{"compound": "Ag₃Cu₃Sn₂", "space_group": "#6", "system": "-1% (001) biaxial strain", "method": "PET-OMAD-S (machine-learned potential)", "volume [Å³/atom]": 16}